First-principles data

atomic H adsorbed on Ir(111) precovered with 7.8 O per nm², 1.03 nm² cell | optB88-vdW//rev-vdW-DF2 (remark: the same calculation in rev-vdW-DF2 missed its lab check on clean surfaces) | formation energy E$_{f}$ with respect to gaseous H$_{2}$: -0.03 eV | weakening of adsorption relative to the clean surface (positive if weaker): 0.44 eV
a-InGaZnO (In:Ga:Zn = 5:1:6), In atom (bonded to 6 O at 2.14 to 2.30 Å), quenched structure 2, no defects | r²SCAN with semicore states (remark: such values missed their lab check, which had only other elements; a learned potential made the glass) | nuclear quadrupole interaction constant C_Q(¹¹⁵In): 107 MHz
α-alumina, Hf dopant on an Al site neighboring a N dopant on an O site, charge state 0, C1 symmetry | RPBE at r²SCAN's lattice (remark: the structure may be metastable in r2SCAN) | interatomic distance d_N–Al from the defect N, averaged over 2 adjacent Al atoms: 1.847 Å
Ti in P63/mmc, in tension along [10-10], other stresses relaxed | RPBE (remark: the same calculation in r2SCAN missed its lab check; in r2SCAN the structure is unstable, or nearly so, even before it's strained; sensitive to the electronic smearing; earlier instabilities weren't tested) | ideal tensile strength (first maximum of the true stress): 11.2 GPa